First-principles data

When Na3Ta2BiO9 (space group P-3m1) is calculated with HSE06, the calculated energy gap is 3.63 eV.

When Ba2CdCu (space group R3m) (on the lattice of Ba2AgCu) is calculated with r2SCAN, the calculated energy gap is 0.00 eV.